First-principles data

formula, symmetry, method, formation energy from the elements [eV atom⁻¹], experiment
monoclinic Fe3Ga4, "C2/m, no. 12", r2SCAN, -0.11, -
tetragonal V15WFe4, "P4/mmm, no. 123", r2SCAN, -0.05, -
cubic Rb2KHoF6, -, r2SCAN, -3.57, -
CsSnPO4, Pnma, r2SCAN, -2.17, -
trigonal PbFeNpO6, "P-31c, no. 163", r2SCAN+U, -1.98, -
triclinic YAg2CuF8, "P-1, no. 2", r2SCAN+U, -2.44, -
tetragonal LaTiN2, "P4/nmm, no. 129", r2SCAN, -1.68, -
tetragonal YRh2Ga, "P4/mmm, no. 123", r2SCAN, -0.83, -
hexagonal ScV3B8, "P6/mmm, no. 191", r2SCAN, -0.83, -
orthorhombic Ti2GeO6, "Ibam, no. 72", r2SCAN, -2.71, -
K2WO4, C2/m, r2SCAN, -2.37, formation enthalpy -1580 kJ/mol (monoclinic)
monoclinic C12H16Cl2CuN4O4, "P2_1/c, no. 14", r2SCAN+rVV10, -0.39, -
monoclinic Cs2H6TeO6Cl2, "P2_1/c, no. 14", r2SCAN, -1.32, -
monoclinic Ag2PdCr2S6, "C2/m, no. 12", r2SCAN, -0.58, -
tetragonal CrPd12Pt3, "P4/mmm, no. 123", r2SCAN, -0.05, -
tetragonal Ta3Nb4Mo, "P4/mmm, no. 123", r2SCAN, -0.03, -
orthorhombic Hf6FePt2, "Amm2, no. 38", r2SCAN, -0.51, -
orthorhombic Mg2Cu2Al, "Immm, no. 71", r2SCAN, -0.15, -
Ba2CdBi2, Cmc21, r2SCAN+rVV10, -0.95, -
Mn4CoNi3Ge4, Pm, r2SCAN, -0.28, -
V3RhN, Pm-3m, r2SCAN, -0.76, -
Na2Pb3Cl8, C2/m, r2SCAN+rVV10, -1.59, -
orthorhombic Ca3Mg2Al9, "Immm, no. 71", r2SCAN, -0.21, -
orthorhombic NH4CaBr3, "Pnma, no. 62", r2SCAN+rVV10, -1.17, -